DFT results

| crystal | system | theory | remark | computed doping-induced band gap change between the host-like band edges [eV] |
|---|---|---|---|---|
| 3C-SiC (F-43m) with Te on 1.56% of the Si sites (7.6×10²⁰ cm⁻³) | periodic array of neutral dopants, at the undoped r2SCAN lattice, no spin-orbit coupling | r2SCAN | the same calculation in HSE06 missed its lab check | -0.084 |
| 2H-WSe2 (P63/mmc) with Ta on 3.12% of the W sites (5.0×10²⁰ cm⁻³) | bulk layered crystal, periodic array of neutral dopants, at the undoped r2SCAN+rVV10 lattice, no spin-orbit coupling | LAK on r2SCAN+rVV10 geometries | the same calculation in HSE06 missed its lab check | -0.035 |
| Si-substituted In₂O₃ (Ia-3, 6.25% of the In sublattice, dopant concentration 1.9×10²¹ cm⁻³) | charge-neutral periodic doping, site bonded to 6 oxygen atoms, cell fixed to the undoped r2SCAN lattice, dopant site symmetry -3, no spin-orbit interaction | TASK on r2SCAN geometries | the same calculation in HSE06 missed its lab check; another form is close in energy, and other methods may prefer it | -0.183 |
| β-Ga₂O₃:Al (C2/m) with [Al] = 1.6×10²¹ cm⁻³ (4.17% of the Ga sites) | neutral impurity under periodic boundary conditions, site surrounded by 6 O, site-symmetry group m (C_s), cell held at the undoped r2SCAN lattice, without spin-orbit coupling | HSE06 on r2SCAN geometries | this method missed its lab check; another form is close in energy, and other methods may prefer it | 0.023 |
| P63mc 4H-SiC with 1.56% substitution of C by As (7.6×10²⁰ cm⁻³) | charge-neutral periodic doping, hexagonal site bonded to 4 silicon atoms, cell fixed to the undoped r2SCAN lattice, dopant site symmetry 3m, no spin-orbit interaction | TASK on r2SCAN geometries | the same calculation in HSE06 missed its lab check; another form is close in energy, and other methods may prefer it | -0.131 |
| In-doped Si₃Ge (P-4m2, 0.694% of Si sites substituted, 2.5×10²⁰ cm⁻³) | ordered alloy, periodic array of neutral dopants, site beside 2 Si and 2 Ge, at the undoped r2SCAN lattice, site symmetry mm2, no spin-orbit coupling | TASK on r2SCAN geometries | the same calculation in HSE06 missed its lab check; another form is close in energy, and other methods may prefer it | -0.085 |
| S-doped InP (F-43m, 3.1×10²⁰ cm⁻³, 1.56% of P sites substituted) | non-SOC calculation, ordered array of charge-neutral dopants, undoped r2SCAN+rVV10 cell parameters | TASK on r2SCAN geometries | the same calculation in HSE06 missed its lab check | -0.051 |
| SiGe (F-43m) with In on 0.926% of the Ge sites (2.2×10²⁰ cm⁻³) | ordered alloy, periodic array of neutral dopants, at the undoped r2SCAN lattice, no spin-orbit coupling | r2SCAN | the same calculation in HSE06 missed its lab check | -0.045 |